Calculations on rhombohedral CeTlTe2 [R-3m] with r2SCAN+rVV10 yield a field gradient Vzz (Tl) of -2.33 ×10²¹ V/m², a field gradient's asymmetry (Tl) of 0.00, a field gradient Vzz (Te) of 3.56 ×10²¹ V/m² and a field gradient's asymmetry (Te) of 0.01.

Calculations on rhombohedral Pu3NpK3Te8 [R-3m] with r2SCAN+rVV10 yield a field gradient Vzz (K) of -0.79 ×10²¹ V/m², a field gradient's asymmetry (K) of 0.16, a quadrupole coupling size (K) of 1.15 MHz and a highest NQR line (K) of 0.579 MHz.